Relaxed structures from a DFT study of Li on Ga's site at the perfect basal screw dislocation in GaN (P63mc)

They can include metastable forms and reference structures, such as a clean host or a free molecule. Learned potentials proposed many of the starting structures, and made any amorphous part.

The defect in the dipole's cell (Ga287LiN288, charge -1, net moment 1 μB), relaxed in r2SCAN:
576
Lattice="16.6421 -15.5336 1.5917 16.5744 15.5336 -1.592 0 0 12.7345" pbc="T T T"
N 23.27 7.437 -0.701
Ga 10.366 8.076 -0.617
N 12.207 7.445 -0.47
Ga 21.433 8.084 -0.529
N 21.435 10.042 -0.5
Ga 12.211 10.664 -0.475
N 21.431 4.873 -0.427
Ga 12.219 5.496 -0.417
N 17.736 7.457 -0.415
Ga 15.897 8.089 -0.4
N 15.898 10.04 -0.397
Ga 17.737 10.678 -0.397
Ga 21.413 2.913 -0.291
N 15.903 4.865 -0.32
Ga 17.742 5.504 -0.338
N 17.734 12.63 -0.319
Ga 15.894 13.265 -0.288
N 12.203 2.261 -0.188
N 17.728 2.279 -0.157
Ga 15.898 2.914 -0.158
N 15.929 -0.315 0.129
Ga 17.765 0.331 0.097
N 21.458 -0.324 0.176
Ga 12.242 0.316 0.175
Ga 23.267 0.336 0.209
N 3.86 2.273 0.211
Ga 29.743 2.913 0.205
N 17.77 -2.901 0.318
Ga 15.935 -2.265 0.292
N 12.246 -2.918 0.385
Ga 21.475 -2.271 0.411
N 10.43 -0.325 0.374
N 26.02 2.238 0.379
Ga 10.414 -2.27 0.528
N 10.405 -5.501 0.648
Ga 7.608 2.902 0.565
N 7.611 4.85 0.616
Ga 26.049 5.483 0.622
Ga 23.312 -4.85 0.671
N 23.304 -2.908 0.663
Ga 6.7 -4.852 0.931
Ga 24.201 8.08 0.869
N 27.017 -5.513 0.96
N 6.689 -2.895 0.961
Ga 24.221 2.885 0.987
N 24.22 4.844 0.957
Ga 9.442 5.487 0.968
N 9.43 7.437 0.961
Ga 27.031 -2.281 1.092
N 20.499 7.46 1.078
Ga 13.133 8.084 1.129
N 13.137 10.031 1.123
Ga 20.504 10.676 1.108
N 28.866 -2.926 1.223
Ga 4.853 -2.273 1.174
N 9.391 2.246 1.242
N 13.145 4.858 1.198
Ga 20.504 5.507 1.164
N 14.973 7.452 1.192
Ga 18.661 8.092 1.17
N 18.662 10.045 1.186
Ga 14.973 10.674 1.198
N 27.075 -0.341 1.285
Ga 6.643 0.349 1.319
N 18.663 4.874 1.261
Ga 14.981 5.501 1.259
N 14.976 12.623 1.289
Ga 18.656 13.266 1.282
N 4.836 -0.321 1.393
Ga 28.865 0.317 1.445
N 14.968 2.271 1.45
N 20.474 2.276 1.352
Ga 13.136 2.911 1.393
Ga 18.653 2.92 1.412
N 32.539 -0.319 1.471
Ga 1.149 0.328 1.489
N 15.006 -13.262 1.732
N 18.692 -0.312 1.716
Ga 15.003 0.323 1.702
Ga 20.524 0.339 1.715
Ga 18.679 -12.612 1.756
N 13.176 -0.323 1.782
N 28.822 2.265 1.791
Ga 4.793 2.925 1.844
N 18.698 -10.662 1.914
Ga 15.014 -10.03 1.923
N 15.009 -2.908 1.9
Ga 13.173 -2.272 1.949
Ga 18.699 -2.262 1.899
N 13.181 -10.672 1.988
Ga 20.534 -10.02 2.002
N 15.01 -8.079 1.992
Ga 18.697 -7.436 2.009
N 18.7 -5.487 1.998
Ga 15.012 -4.857 1.99
N 20.534 -2.9 2.009
Ga 9.445 0.317 1.957
N 6.588 2.24 2.028
Ga 26.987 2.903 1.957
N 20.535 -8.074 2.099
Ga 13.168 -7.448 2.058
N 13.173 -5.498 2.071
Ga 20.542 -4.849 2.072
N 24.321 -0.32 2.076
N 9.465 -8.093 2.229
N 9.463 -2.907 2.161
N 26.998 4.854 2.177
Ga 6.662 5.49 2.198
Ga 24.235 -7.45 2.311
N 24.244 -5.5 2.286
Ga 9.472 -4.859 2.252
Ga 24.255 -2.251 2.26
N 7.634 -5.495 2.5
Ga 26.081 -4.862 2.535
Ga 7.64 -2.258 2.542
N 23.269 7.444 2.482
N 26.077 -2.918 2.639
N 10.386 4.849 2.6
Ga 23.273 5.484 2.556
Ga 10.363 8.082 2.567
N 23.202 2.248 2.716
N 12.205 7.448 2.714
Ga 21.432 8.088 2.655
N 21.435 10.044 2.683
Ga 12.206 10.669 2.708
N 3.92 -2.903 2.765
Ga 29.778 -2.272 2.842
N 7.687 -0.314 2.756
Ga 10.377 2.906 2.832
N 21.428 4.88 2.757
Ga 12.218 5.498 2.766
Ga 17.739 5.508 2.846
N 17.735 7.459 2.768
Ga 15.895 8.091 2.784
N 15.897 10.042 2.788
Ga 17.736 10.679 2.787
Ga 26.053 0.311 2.86
Ga 21.406 2.925 2.906
N 15.902 4.866 2.864
N 17.731 12.631 2.866
Ga 15.89 13.266 2.898
N 29.794 -0.324 3.022
Ga 3.9 0.338 3.035
N 12.202 2.262 2.995
N 17.722 2.277 3.027
Ga 15.893 2.915 3.026
N 2.075 -0.317 3.056
Ga 31.611 0.323 3.083
N 17.759 -13.26 3.327
Ga 15.927 -12.618 3.338
N 15.929 -0.316 3.31
Ga 17.762 0.33 3.28
N 21.444 -0.314 3.372
Ga 12.241 0.317 3.358
N 3.86 2.273 3.396
Ga 29.746 2.914 3.389
N 15.94 -10.668 3.501
Ga 17.774 -10.024 3.512
N 17.77 -2.901 3.5
Ga 15.933 -2.266 3.476
Ga 23.248 0.36 3.462
N 26.007 2.251 3.546
N 21.463 -10.659 3.596
Ga 12.252 -10.034 3.603
N 17.773 -8.075 3.594
Ga 15.933 -7.44 3.584
N 15.936 -5.491 3.584
Ga 17.776 -4.85 3.58
N 12.246 -2.918 3.568
Ga 21.466 -2.263 3.602
N 10.429 -0.325 3.557
N 12.242 -8.082 3.658
Ga 21.465 -7.438 3.706
N 21.47 -5.488 3.683
Ga 12.245 -4.865 3.668
Ga 10.414 -2.269 3.711
Ga 7.609 2.903 3.749
Ga 10.399 -7.451 3.805
N 10.405 -5.497 3.83
N 23.299 -2.892 3.84
N 7.611 4.851 3.799
Ga 26.052 5.494 3.804
N 23.301 -8.092 3.881
Ga 23.309 -4.842 3.853
N 27.011 -5.503 4.142
Ga 6.7 -4.85 4.114
N 6.689 -2.893 4.144
N 24.221 4.863 4.138
N 9.428 7.442 4.144
Ga 24.202 8.088 4.052
Ga 24.214 2.91 4.185
Ga 9.442 5.491 4.152
Ga 27.015 -2.266 4.272
N 20.497 7.465 4.261
Ga 13.13 8.088 4.313
N 13.132 10.036 4.307
Ga 20.503 10.679 4.291
N 28.851 -2.919 4.405
Ga 4.853 -2.272 4.357
N 27.036 -0.323 4.446
N 9.392 2.246 4.426
N 13.143 4.86 4.381
N 18.66 4.876 4.444
Ga 14.979 5.503 4.443
Ga 20.499 5.513 4.35
N 14.971 7.454 4.375
Ga 18.659 8.095 4.353
N 18.662 10.047 4.369
Ga 14.969 10.677 4.382
Ga 6.644 0.349 4.502
N 20.464 2.28 4.537
N 14.965 12.627 4.473
Ga 18.656 13.267 4.464
N 4.838 -0.321 4.577
Ga 28.841 0.32 4.621
N 14.965 2.272 4.633
Ga 13.134 2.912 4.577
Ga 18.644 2.922 4.598
N 32.532 -0.318 4.661
Ga 1.144 0.328 4.675
N 15.007 -13.262 4.916
Ga 18.679 -12.612 4.941
N 18.682 -0.313 4.898
Ga 15 0.323 4.884
Ga 20.508 0.345 4.916
N 13.174 -0.322 4.964
N 28.815 2.267 4.969
Ga 4.793 2.926 5.027
N 18.698 -10.662 5.099
Ga 15.016 -10.03 5.107
N 15.008 -2.908 5.083
Ga 13.172 -2.271 5.132
Ga 18.694 -2.262 5.086
Ga 9.446 0.317 5.141
Ga 26.983 2.912 5.133
N 13.184 -10.671 5.171
Ga 20.534 -10.02 5.186
N 15.011 -8.079 5.176
Ga 13.17 -7.446 5.242
Ga 18.696 -7.436 5.194
N 18.699 -5.488 5.181
Ga 15.012 -4.857 5.174
N 20.53 -2.898 5.193
N 24.286 -0.299 5.239
N 6.589 2.24 5.211
N 20.534 -8.074 5.282
N 13.173 -5.497 5.254
Ga 20.541 -4.847 5.259
N 9.463 -2.904 5.344
N 9.466 -8.084 5.411
Ga 9.473 -4.856 5.435
Ga 24.24 -2.238 5.446
N 26.999 4.861 5.355
Ga 6.662 5.491 5.381
Ga 24.233 -7.444 5.495
N 24.239 -5.491 5.469
N 7.635 -5.489 5.683
Ga 26.075 -4.852 5.718
Ga 7.64 -2.258 5.726
Ga 23.269 5.504 5.736
N 23.266 7.46 5.662
N 26.064 -2.905 5.819
N 10.386 4.849 5.783
Ga 10.36 8.088 5.75
Ga 21.429 8.094 5.839
N 3.92 -2.901 5.948
N 7.688 -0.314 5.94
N 23.199 2.272 5.877
N 21.426 4.888 5.938
N 12.202 7.451 5.897
N 21.434 10.049 5.867
Ga 12.201 10.673 5.893
Ga 29.765 -2.27 6.026
Ga 26.031 0.334 6.036
Ga 10.377 2.906 6.016
N 15.9 4.867 6.046
Ga 12.217 5.5 5.95
Ga 17.738 5.508 6.032
N 17.734 7.46 5.952
Ga 15.895 8.092 5.967
N 15.897 10.043 5.97
Ga 17.736 10.68 5.97
N 17.731 12.631 6.048
Ga 21.398 2.933 6.09
Ga 15.891 13.267 6.078
N 2.077 -0.316 6.238
N 29.762 -0.321 6.208
Ga 3.901 0.338 6.218
N 12.202 2.262 6.179
N 17.716 2.278 6.21
Ga 15.891 2.916 6.211
Ga 31.593 0.322 6.269
N 17.757 -13.259 6.511
Ga 15.925 -12.619 6.524
N 15.92 -0.317 6.491
N 21.439 -0.31 6.549
Ga 12.242 0.317 6.543
Ga 17.753 0.33 6.466
N 3.86 2.273 6.579
Ga 29.737 2.911 6.573
N 15.938 -10.669 6.686
Ga 17.773 -10.025 6.696
N 17.766 -2.904 6.683
Ga 15.932 -2.265 6.659
N 10.43 -0.324 6.741
Ga 23.225 0.405 6.655
N 25.999 2.266 6.712
N 21.463 -10.658 6.779
Ga 12.254 -10.032 6.785
N 12.243 -8.08 6.841
N 17.772 -8.076 6.778
Ga 15.932 -7.441 6.768
N 15.934 -5.492 6.768
Ga 17.775 -4.851 6.765
N 12.247 -2.916 6.752
Ga 21.459 -2.257 6.79
Ga 21.466 -7.439 6.889
N 21.471 -5.491 6.865
Ga 12.246 -4.864 6.852
Ga 10.414 -2.269 6.895
Ga 7.609 2.902 6.932
Ga 10.401 -7.446 6.989
N 10.406 -5.493 7.014
Ga 23.307 -4.835 7.039
N 23.295 -2.881 7.029
N 7.611 4.85 6.982
Ga 26.055 5.502 6.984
N 23.302 -8.092 7.064
Ga 24.201 8.083 7.24
N 27.005 -5.495 7.325
Ga 6.7 -4.85 7.299
N 6.69 -2.893 7.328
N 24.228 4.9 7.303
Ga 9.441 5.49 7.334
N 9.427 7.441 7.325
Ga 24.201 2.95 7.356
N 20.497 7.467 7.444
Ga 4.853 -2.273 7.541
Ga 26.996 -2.262 7.459
Ga 20.499 5.513 7.535
Ga 13.132 8.088 7.495
Ga 18.659 8.094 7.537
N 13.135 10.036 7.486
Ga 20.503 10.678 7.477
N 28.838 -2.913 7.591
N 26.978 -0.321 7.643
N 9.392 2.246 7.61
N 13.144 4.859 7.564
N 18.659 4.874 7.626
Ga 14.98 5.502 7.627
N 14.972 7.454 7.558
N 18.661 10.047 7.552
Ga 14.972 10.676 7.564
Ga 18.656 13.267 7.647
Ga 6.644 0.348 7.686
N 20.457 2.27 7.709
N 14.972 12.625 7.653
N 4.838 -0.321 7.76
N 32.535 -0.317 7.835
Ga 28.812 0.319 7.817
N 14.966 2.271 7.819
Ga 13.135 2.911 7.761
Ga 18.649 2.917 7.78
Ga 1.145 0.328 7.854
N 14.999 -13.263 8.1
Ga 18.679 -12.612 8.125
N 13.175 -0.322 8.149
N 18.665 -0.315 8.069
Ga 15.002 0.322 8.07
Ga 20.517 0.323 8.123
N 28.803 2.264 8.154
Ga 4.794 2.925 8.211
N 18.698 -10.662 8.282
Ga 15.013 -10.031 8.291
N 15.009 -2.908 8.268
Ga 13.173 -2.271 8.317
Ga 18.698 -2.26 8.267
N 24.344 -0.274 8.33
Ga 9.446 0.317 8.325
Ga 26.968 2.902 8.313
N 13.179 -10.674 8.356
Ga 20.534 -10.02 8.37
N 15.01 -8.08 8.36
Ga 13.169 -7.447 8.427
Ga 18.695 -7.438 8.377
N 13.173 -5.498 8.439
N 18.696 -5.492 8.365
Ga 15.012 -4.857 8.358
Ga 20.539 -4.851 8.44
N 20.524 -2.917 8.367
N 6.589 2.24 8.395
N 20.534 -8.074 8.466
N 9.463 -2.906 8.529
N 26.991 4.851 8.539
N 9.47 -8.077 8.594
Ga 9.473 -4.858 8.62
Ga 6.662 5.489 8.564
Ga 24.232 -7.443 8.679
N 24.236 -5.491 8.652
Ga 24.21 -2.225 8.656
N 7.634 -5.491 8.868
Ga 26.068 -4.846 8.905
Ga 7.64 -2.259 8.91
Ga 23.272 5.478 8.925
N 23.268 7.445 8.851
Ga 10.364 8.082 8.93
N 26.05 -2.894 9.011
N 23.236 2.317 8.952
N 10.386 4.849 8.966
Ga 21.432 8.087 9.024
N 3.92 -2.902 9.132
N 7.688 -0.314 9.124
N 21.424 4.883 9.119
Ga 12.218 5.498 9.133
N 12.205 7.448 9.08
N 17.735 7.459 9.136
N 21.434 10.044 9.051
Ga 12.208 10.669 9.074
Ga 29.773 -2.269 9.205
Ga 10.377 2.906 9.2
Ga 21.441 2.906 9.235
N 15.902 4.865 9.23
Ga 17.741 5.505 9.215
Ga 15.896 8.09 9.15
N 15.898 10.041 9.153
Ga 17.736 10.679 9.154
N 17.733 12.631 9.231
Ga 25.994 0.347 9.316
Ga 15.893 13.266 9.261
N 2.077 -0.316 9.419
N 29.784 -0.321 9.372
Ga 3.9 0.338 9.401
Ga 31.605 0.324 9.443
N 12.203 2.262 9.363
N 17.723 2.274 9.396
Ga 15.896 2.913 9.395
Ga 17.764 0.324 9.648
N 17.756 -13.259 9.694
Ga 15.922 -12.618 9.705
N 15.926 -0.317 9.679
N 21.4 -0.344 9.695
Ga 12.242 0.316 9.727
Ga 15.935 -2.265 9.844
N 3.86 2.273 9.762
Ga 29.734 2.912 9.756
N 15.938 -10.669 9.869
Ga 17.773 -10.025 9.88
Ga 17.776 -4.849 9.948
N 12.246 -2.918 9.936
N 17.77 -2.902 9.87
N 10.43 -0.325 9.925
N 26.013 2.255 9.919
N 21.463 -10.659 9.962
Ga 12.246 -10.037 9.97
N 12.241 -8.084 10.025
N 17.772 -8.077 9.962
Ga 15.932 -7.441 9.952
N 15.935 -5.492 9.952
Ga 12.245 -4.865 10.036
Ga 21.452 -2.226 9.96
Li 23.199 0.389 9.954
Ga 21.466 -7.439 10.073
N 21.47 -5.492 10.05
Ga 10.414 -2.27 10.079
Ga 7.609 2.902 10.115
N 23.301 -8.094 10.247
Ga 10.399 -7.451 10.176
N 10.405 -5.497 10.2
Ga 23.305 -4.832 10.224
N 23.292 -2.883 10.224
N 7.612 4.85 10.166
Ga 26.042 5.477 10.174
Ga 24.201 8.079 10.422
N 27.013 -5.504 10.499
Ga 6.7 -4.852 10.483
N 6.689 -2.894 10.512
Ga 24.19 2.852 10.489
N 24.217 4.836 10.504
Ga 9.442 5.489 10.518
N 9.431 7.439 10.509
Ga 27.022 -2.263 10.644
N 20.499 7.459 10.63
Ga 4.853 -2.273 10.725
N 13.145 4.858 10.748
Ga 20.505 5.502 10.714
N 14.974 7.452 10.742
Ga 13.133 8.084 10.679
Ga 18.662 8.091 10.721
N 13.137 10.031 10.67
N 18.662 10.044 10.736
Ga 14.973 10.674 10.748
Ga 20.504 10.676 10.66
N 28.859 -2.921 10.77
N 27.07 -0.327 10.813
N 9.392 2.246 10.793
N 18.663 4.872 10.811
Ga 14.982 5.501 10.81
N 14.977 12.623 10.838
Ga 18.657 13.266 10.831
N 4.837 -0.321 10.944
Ga 6.644 0.348 10.869
N 20.485 2.278 10.888
Ga 13.137 2.91 10.945
N 32.536 -0.317 11.017
Ga 1.147 0.328 11.037
Ga 28.859 0.321 10.989
N 14.968 2.271 11.003
Ga 18.663 2.916 10.958
Ga 20.54 0.327 11.225
N 14.999 -13.262 11.282
Ga 18.678 -12.612 11.307
N 13.176 -0.323 11.334
N 18.683 -0.309 11.272
Ga 15.004 0.322 11.254
N 28.815 2.267 11.341
Ga 4.793 2.925 11.394
N 13.178 -10.673 11.538
N 18.698 -10.663 11.466
Ga 15.012 -10.031 11.474
N 15.009 -8.08 11.544
N 18.698 -5.49 11.549
Ga 15.012 -4.857 11.541
N 15.01 -2.908 11.452
Ga 13.173 -2.272 11.501
Ga 18.703 -2.256 11.451
Ga 9.446 0.317 11.508
Ga 26.973 2.894 11.516
Ga 20.534 -10.021 11.553
N 20.534 -8.075 11.65
Ga 13.168 -7.449 11.61
Ga 18.696 -7.437 11.56
N 13.173 -5.499 11.623
Ga 20.541 -4.848 11.623
N 20.531 -2.907 11.562
N 6.589 2.24 11.578
N 9.463 -2.907 11.713
N 24.442 -0.37 11.695
N 26.993 4.846 11.728
Ga 6.663 5.489 11.748
N 9.465 -8.095 11.779
N 24.245 -5.498 11.833
Ga 9.472 -4.859 11.804
Ga 24.281 -2.255 11.835
Ga 24.235 -7.447 11.86
N 7.634 -5.495 12.052
Ga 26.088 -4.87 12.087
Ga 7.64 -2.259 12.094
Ga 23.277 5.473 12.104
N 26.103 -2.939 12.195
N 23.208 2.231 12.244
N 10.386 4.848 12.15
N 3.92 -2.903 12.316
N 7.687 -0.314 12.308
Ga 29.779 -2.273 12.389
Ga 10.377 2.905 12.383
Ga 26.083 0.277 12.454
N 2.077 -0.317 12.604
N 29.795 -0.324 12.565
Ga 3.9 0.338 12.585
Ga 31.612 0.323 12.63
N 17.757 -13.26 12.877
Ga 15.924 -12.618 12.887
N 15.938 -10.668 13.052
N 21.463 -10.659 13.146
Ga 17.773 -10.024 13.063
N 17.773 -8.076 13.146
Ga 15.933 -7.441 13.135
N 15.936 -5.492 13.135
Ga 17.776 -4.849 13.13
Ga 12.247 -10.038 13.154
N 12.24 -8.085 13.209
N 21.471 -5.493 13.234
Ga 12.245 -4.867 13.219
Ga 21.465 -7.441 13.256
N 23.302 -8.094 13.431
Ga 10.397 -7.456 13.357
